{"compound": "tetragonal MgInAlSe4", "space_group": "I-4", "system": "biaxially strained by +1.5% in the (110) plane", "method": "r2SCAN", "static permittivity": 8.2}
{"compound": "monoclinic Cs2BaZn2Se4", "space_group": "C2/m", "method": "r2SCAN", "static permittivity": 10.4}